Calculated properties

| compound | space group | system | theory | ionization potential (IP) [eV] |
|---|---|---|---|---|
| trigonal PtSnHfS6 | P312, No. 149 | two-dimensional (2D) nanosheet, 2L | r²SCAN+rVV10+SOC | 6.8 |
| tetragonal Ga2In3Sb5 | I-4m2, No. 119 | (100) slab, d_slab = 9.0 Å | DFT (PBEsol) | 4.5 |
| orthorhombic AlYN2 | Pna21, No. 33 | (100) slab, d_slab = 11.9 Å | DFT-LDA | 3.5 |
| monoclinic ZrCu2Tl2S4 | C2/m, No. 12 | (010) slab, d_slab = 5.6 Å | r2SCAN meta-GGA | 4.7 |